First-principles data

formula & case & functional & remark & result \\
\hline
standard-density a-SiO$_2$ network prepared by the bond-switch technique & one Ne atom, at the bottleneck of one simulation cell, within a ring of 7 Si and 7 O, centered 2.41 Å from the nearest atom of the unperturbed glass, shortest contact Ne···O 2.49 Å & transition-state theory on r2SCAN+rVV10 & this method missed its lab check on average over such films; the glass is a bond-switching model; uncertain by an order of magnitude or more; this model of silica is too open, and so too permeable & cell-specific log10 permeability (mol/(m s Pa), dilute gas, T = 25 °C) -15.7; cell-specific log10 permeability (mol/(m s Pa), dilute gas, T = 200 °C) -15.0; cell-specific log10 permeability (mol/(m s Pa), dilute gas, T = 400 °C) -14.6; cell-specific log10 permeability (mol/(m s Pa), dilute gas, T = 900 °C) -14.1 \\
a-SiCN:H (39 at.% H, Si$_{36}$N$_{22}$C$_{28}$H$_{54}$) & one He atom, bottleneck geometry for a single cell: centre to nearest atom of the empty glass 2.11 Å, shortest guest–glass separation He···H 2.24 Å & transition-state theory on r2SCAN+rVV10 & not checked against measurements; the glass is a bond-switching model; uncertain by an order of magnitude or more; a real film may be far more permeable & cell-specific log10 permeability (mol/(m s Pa), dilute gas, T = 25 °C) -13.9; cell-specific log10 permeability (mol/(m s Pa), dilute gas, T = 200 °C) -13.4; cell-specific log10 permeability (mol/(m s Pa), dilute gas, T = 400 °C) -13.2 \\
B/P co-doped amorphous silica (3 B and 2 P per 14 Si, Si$_{28}$B$_6$P$_4$O$_{75}$ supercell) & one NH3 molecule, at the bottleneck in one glass model, encircled by 8 Si, 1 B, 2 P and 11 O atoms, centred 2.25 Å from the closest atom of the undistorted host, tightest contact 2.10 Å from guest H to host O & transition-state theory on r2SCAN+rVV10 & not checked against measurements; the glass is a bond-switching model; the barrier is only a lower bound for its path; a lower path may be missing; uncertain by an order of magnitude or more; a real film may be far more permeable & cell-specific log10 permeability (mol/(m s Pa), dilute gas, T = 200 °C) -16.4; cell-specific log10 permeability (mol/(m s Pa), dilute gas, T = 400 °C) -15.8; cell-specific log10 permeability (mol/(m s Pa), dilute gas, T = 900 °C) -15.0 \\
OSG (SiCOH) with one methyl group per three Si atoms (modeled as Si$_{30}$C$_{10}$O$_{55}$H$_{30}$) & one N2 molecule & transition-state theory on r2SCAN on r2SCAN+rVV10 geometries & not checked against measurements; the glass is a bond-switching model; uncertain by an order of magnitude or more; a real film may be far more permeable; in some cells what the saddle joins is unconfirmed, or the top is approximate, as no saddle converged, or the barrier is only a lower bound for its path & log10 of the permeation coefficient in mol/(m·s·Pa) (low-pressure limit, 25 °C, median of 5 cells) -26.2; log10 of the permeation coefficient in mol/(m·s·Pa) (low-pressure limit, 200 °C, median of 5 cells) -22.0; log10 of the permeation coefficient in mol/(m·s·Pa) (low-pressure limit, 400 °C, median of 5 cells) -19.7 \\
organosilica glass (SiCOH) with Si:CH3 = 3:2 (model composition Si$_{27}$C$_{18}$O$_{45}$H$_{54}$) & one NH3 molecule, diffusion bottleneck in a single cell, its center 1.74 Å from the closest atom of the guest-free glass, closest contact d(H···H) = 2.08 Å & transition-state theory on r2SCAN+rVV10 & not checked against measurements; the glass is a bond-switching model; a lower path may be missing; the top is approximate, as no saddle converged; uncertain by an order of magnitude or more; a real film may be far more permeable & cell-specific log10 permeability (mol/(m s Pa), dilute gas, T = 25 °C) -17.4; cell-specific log10 permeability (mol/(m s Pa), dilute gas, T = 200 °C) -16.3; cell-specific log10 permeability (mol/(m s Pa), dilute gas, T = 400 °C) -15.6 \\
hydrogenated amorphous silicon carbonitride (SiCN:H) with 21% H (modelled as Si46N32C26H28) & one H2O molecule & transition-state theory on PBE0-D3(BJ) on r2SCAN+rVV10 geometries & not checked against measurements; the glass is a bond-switching model; for the intact gas, which may also react with the glass; may be too low, as a cell with no path isn't counted; uncertain by an order of magnitude or more; a real film may be far more permeable; in some cells a lower path may be missing & log10 of the permeation coefficient in mol/(m·s·Pa) (low-pressure limit, 200 °C, median of 4 cells) -25.8; log10 of the permeation coefficient in mol/(m·s·Pa) (low-pressure limit, 400 °C, median of 4 cells) -22.7 \\
HfAl$_2$O$_5$ with an amorphous structure & one H2O molecule, bottleneck geometry for a single cell: centre to nearest atom of the empty glass 1.72 Å, shortest guest–glass separation H···O 1.45 Å & transition-state theory on r2SCAN+rVV10 & not checked against measurements; a learned potential made the glass; bonds of the glass change; may hold only below about 10^-1 Pa; for the intact gas, which may also react with the glass; the gas reacts beyond the saddle; uncertain by an order of magnitude or more; a real film may be far more permeable & cell-specific log10 permeability (mol/(m s Pa), dilute gas, T = 25 °C) -50.4 \\
Al$_3$O$_3$N with an amorphous structure & one Ar atom, bottleneck of one simulation cell, ring of 7 Al + 2 N + 5 O, centred 0.81 Å from the closest atom of the pristine glass, closest contact Ar···Al 2.39 Å & transition-state theory on r2SCAN+rVV10 & not checked against measurements; a learned potential made the glass; bonds of the glass change; a lower path may be missing; uncertain by an order of magnitude or more; a real film may be far more permeable & cell-specific log10 permeability (mol/(m s Pa), dilute gas, T = 25 °C) -108.2; cell-specific log10 permeability (mol/(m s Pa), dilute gas, T = 200 °C) -73.5; cell-specific log10 permeability (mol/(m s Pa), dilute gas, T = 400 °C) -55.9 \\
fluorosilicate glass (SiOF) with 7% F (modelled as Si36F8O68) & one H2 molecule, at one cell's bottleneck, in a ring of 11 Si and 11 O atoms, centred 2.19 Å from the nearest atom of the undisturbed glass, closest contact H to O 2.29 Å & transition-state theory on r2SCAN+rVV10 & not checked against measurements; the glass is a bond-switching model; uncertain by an order of magnitude or more; a real film may be far more permeable & cell-specific log10 permeability (mol/(m s Pa), dilute gas, T = 25 °C) -17.3; cell-specific log10 permeability (mol/(m s Pa), dilute gas, T = 200 °C) -15.6; cell-specific log10 permeability (mol/(m s Pa), dilute gas, T = 400 °C) -14.6; cell-specific log10 permeability (mol/(m s Pa), dilute gas, T = 900 °C) -13.6 \\
H-free amorphous silicon oxycarbide with 9 at.% C (Si$_{42}$C$_{10}$O$_{64}$ model) & one Ar atom & transition-state theory on rev-vdW-DF2 on r2SCAN+rVV10 geometries & not checked against measurements; the glass is a bond-switching model; may hold only below about 10^5 Pa; uncertain by an order of magnitude or more; a real film may be far more permeable; in some cells the top is approximate, as no saddle converged & log10 of the permeation coefficient in mol/(m·s·Pa) (low-pressure limit, 25 °C, median of 5 cells) -32.5 \\
hybrid organosilica glass (SiCOH) with CH$_2$ substituted for one in four bridging oxygens (simulation cell Si$_{32}$C$_{16}$O$_{48}$H$_{32}$) & one CO2 molecule & transition-state theory on PBE0-D3(BJ) on r2SCAN+rVV10 geometries & not checked against measurements; the glass is a bond-switching model; uncertain by an order of magnitude or more; a real film may be far more permeable; in some cells a lower path may be missing & log10 of the permeation coefficient in mol/(m·s·Pa) (low-pressure limit, 200 °C, median of 5 cells) -20.6; log10 of the permeation coefficient in mol/(m·s·Pa) (low-pressure limit, 400 °C, median of 5 cells) -18.9 \\
amorphous Si$_{28}$B$_{24}$N$_{54}$C$_8$H$_{10}$ cell representing SiBCN with 8 at.% H & one Kr atom & transition-state theory on r2SCAN on r2SCAN+rVV10 geometries & not checked against measurements; the glass is a bond-switching model; may hold only below about 10^5 Pa; uncertain by an order of magnitude or more; a real film may be far more permeable & log10 of the permeation coefficient in mol/(m·s·Pa) (low-pressure limit, 25 °C, median of 5 cells) -57.2 \\
Al$_2$SiO$_5$ with an amorphous structure & one H2 molecule & transition-state theory on PBE0-D3(BJ) on r2SCAN+rVV10 geometries & not checked against measurements; a learned potential made the glass; uncertain by an order of magnitude or more; a real film may be far more permeable & log10 of the permeation coefficient in mol/(m·s·Pa) (low-pressure limit, 25 °C, median of 5 cells) -35.7; log10 of the permeation coefficient in mol/(m·s·Pa) (low-pressure limit, 200 °C, median of 5 cells) -27.5; log10 of the permeation coefficient in mol/(m·s·Pa) (low-pressure limit, 400 °C, median of 5 cells) -23.3; log10 of the permeation coefficient in mol/(m·s·Pa) (low-pressure limit, 900 °C, median of 5 cells) -19.0 \\
organosilicate glass (SiCOH) with one methyl group to each Si (modelled as Si22C22O33H66) & one HCl molecule, at one cell's bottleneck, centred 1.66 Å from the nearest atom of the undisturbed glass, closest contact H to H 1.85 Å & transition-state theory on r2SCAN+rVV10 & not checked against measurements; the glass is a bond-switching model; may hold only below about 10^5 Pa; a lower path may be missing; uncertain by an order of magnitude or more; a real film may be far more permeable & cell-specific log10 permeability (mol/(m s Pa), dilute gas, T = 25 °C) -15.6 \\
P-doped silica glass (PSG, atomic P/Si = 1/8, Si$_{32}$P$_4$O$_{74}$ supercell) & one Cl2 molecule, bottleneck of one cell, ring = 8 Si + 1 P + 9 O, d(bottleneck center–nearest atom) = 2.17 Å in the unperturbed host, guest–host d$_{min}$ = 2.72 Å for Cl···O & transition-state theory on r2SCAN+rVV10 & not checked against measurements; the glass is a bond-switching model; uncertain by an order of magnitude or more; a real film may be far more permeable & cell-specific log10 permeability (mol/(m s Pa), dilute gas, T = 25 °C) -36.2; cell-specific log10 permeability (mol/(m s Pa), dilute gas, T = 200 °C) -28.8; cell-specific log10 permeability (mol/(m s Pa), dilute gas, T = 400 °C) -24.9; cell-specific log10 permeability (mol/(m s Pa), dilute gas, T = 900 °C) -20.9 \\
a-SiO$_2$ with OH:Si = 1:6 (Si$_{36}$O$_{75}$H$_6$ cell) & one triplet O2 molecule, diffusion bottleneck in a single cell, Si11O11 ring, centred 1.69 Å from the closest atom of the pristine glass, closest O···O contact 2.45 Å & transition-state theory on r2SCAN+rVV10 & not checked against measurements; the glass is a bond-switching model; the search can miss sites where the gas takes an electron or reacts; uncertain by an order of magnitude or more; a real film may be far more permeable & cell-specific log10 permeability (mol/(m s Pa), dilute gas, T = 25 °C) -29.4; cell-specific log10 permeability (mol/(m s Pa), dilute gas, T = 200 °C) -24.2; cell-specific log10 permeability (mol/(m s Pa), dilute gas, T = 400 °C) -21.5 \\